tetragonal Sc₂Cu₂In in P4/mbm was studied in SCAN+rVV10, where its density of states within about 0.2 eV of the Fermi level equals 0.701 states/eV per atom.
The (001) surface of RuAl12 in Im-3 (3.7 Å film) was studied in r2SCAN+rVV10 (remark: doubtful), where its density of states within about 0.2 eV of the Fermi level equals 0.426 states/eV per atom.